{"formula": "Ir on Ti's site in amorphous TiN", "case": "mean over sites", "xc": "PBEsol on r2SCAN geometries", "remark": "not checked against measurements; a learned potential made the glass; only 1 site gave a value; sites were chosen for an easy hop of the host's atom", "solute–vacancy binding energy for an adjacent Ti vacancy (positive = attraction) [eV]": 0.02, "Ea(vacancy hop) − Ea(Ti self-hop), from barrier difference minus vacancy binding [eV]": -0.16}
{"formula": "Li on Ti's site in amorphous Ru50Ti50", "case": "mean over sites", "xc": "RPBE on r2SCAN geometries", "remark": "not checked against measurements; a learned potential made the glass; only 1 site gave a value; sites were chosen for an easy hop of the host's atom", "solute–vacancy binding energy for an adjacent Ti vacancy (positive = attraction) [eV]": -0.08, "migration energy for exchange with a neighbouring Ti vacancy [eV]": 0.54}